Simulation summary

compound, symmetry, theory, result
AgCrTiS4, P2, r2SCAN, Ag 4d orbital occupancy per atom 9.8; centre of gravity of the occupied Ag 4d states with respect to the top of the valence band -3.68 eV; Cr 3d orbital occupancy per atom 4.7; centre of gravity of the occupied Cr 3d states with respect to the top of the valence band -2.48 eV; Ti 3d orbital occupancy per atom 2.6; centre of gravity of the occupied Ti 3d states with respect to the top of the valence band -3.41 eV
MnSe2O5, Pbcn, r2SCAN+U, Mn 3d orbital occupancy per atom 5.1; centre of gravity of the occupied Mn 3d states with respect to the top of the valence band -2.31 eV; Se 4p orbital occupancy per atom 2.0; centre of gravity of the occupied Se 4p states with respect to the top of the valence band -5.85 eV; O 2p orbital occupancy per atom 4.8; centre of gravity of the occupied O 2p states with respect to the top of the valence band -3.88 eV
BaPt2CuGa4, R-3m, r2SCAN, Ga 4s orbital occupancy per atom 1.2; normalized first moment of the occupied Ga 4s projected density of states about E_F -6.65 eV; Ga 4p orbital occupancy per atom 2.3; normalized first moment of the occupied Ga 4p projected density of states about E_F -3.79 eV
Ti3MoSn2, Cmmm, r2SCAN, Ti 3d orbital occupancy per atom 2.9; normalized first moment of the occupied Ti 3d projected density of states about E_F -1.73 eV; Mo 4d orbital occupancy per atom 5.5; normalized first moment of the occupied Mo 4d projected density of states about E_F -1.96 eV; Sn 5s orbital occupancy per atom 1.3; normalized first moment of the occupied Sn 5s projected density of states about E_F -8.42 eV
CaYCuGa, F-43m, r2SCAN, Y 4d orbital occupancy per atom 2.2; normalized first moment of the occupied Y 4d projected density of states about E_F -1.79 eV; Cu 3d orbital occupancy per atom 9.8; normalized first moment of the occupied Cu 3d projected density of states about E_F -2.73 eV; Ga 4s orbital occupancy per atom 1.4; normalized first moment of the occupied Ga 4s projected density of states about E_F -6.08 eV
Rb2Sc2UTe6, C2/m, r2SCAN+rVV10, Rb 4p orbital occupancy per atom 6.0; centre of gravity of the occupied Rb 4p states with respect to the top of the valence band -11.64 eV; Sc 3d orbital occupancy per atom 1.6; U 6d orbital occupancy per atom 2.4; U 5f orbital occupancy per atom 2.9; centre of gravity of the occupied U 5f states with respect to the top of the valence band -0.69 eV
KLiUSe3, P2_1/m, r2SCAN+rVV10, K 3p orbital occupancy per atom 6.0; normalized first moment of the occupied K 3p projected density of states about E_F -14.35 eV; U 6d orbital occupancy per atom 2.4; U 5f orbital occupancy per atom 2.9; normalized first moment of the occupied U 5f projected density of states about E_F -1.17 eV; Se 4p orbital occupancy per atom 4.7
NaBaNbS4, P2_1/c, r2SCAN+rVV10, Ba 5p orbital occupancy per atom 6.0; centre of gravity of the occupied Ba 5p states with respect to the top of the valence band -11.63 eV; Nb 4d orbital occupancy per atom 3.9; S 3p orbital occupancy per atom 4.8; centre of gravity of the occupied S 3p states with respect to the top of the valence band -1.55 eV
ScMgZn2, Cmcm, r2SCAN, Sc 3d orbital occupancy per atom 2.3; normalized first moment of the occupied Sc 3d projected density of states about E_F -1.47 eV; Zn 3d orbital occupancy per atom 10; normalized first moment of the occupied Zn 3d projected density of states about E_F -7.35 eV
Ba2Au3InSb4, P-4m2, r2SCAN+rVV10, In 5p orbital occupancy per atom 2.1; Sb 5s orbital occupancy per atom 1.7; normalized first moment of the occupied Sb 5s projected density of states about E_F -9.61 eV; Sb 5p orbital occupancy per atom 3.9; normalized first moment of the occupied Sb 5p projected density of states about E_F -3.32 eV
Rb2Pt(H2O2)(CN)4, C2/c, r2SCAN, O 2p orbital occupancy per atom 4.5; centre of gravity of the occupied O 2p states with respect to the top of the valence band -4.83 eV; N 2p orbital occupancy per atom 3.7; centre of gravity of the occupied N 2p states with respect to the top of the valence band -3.72 eV; H 1s orbital occupancy per atom 0.3; centre of gravity of the occupied H 1s states with respect to the top of the valence band -7.76 eV
Ti3Te4, P6_3/m, r2SCAN+rVV10, Ti 3d orbital occupancy per atom 3.0; normalized first moment of the occupied Ti 3d projected density of states about E_F -1.99 eV; Te 5s orbital occupancy per atom 1.8; normalized first moment of the occupied Te 5s projected density of states about E_F -11.78 eV; Te 5p orbital occupancy per atom 4.4; normalized first moment of the occupied Te 5p projected density of states about E_F -3.46 eV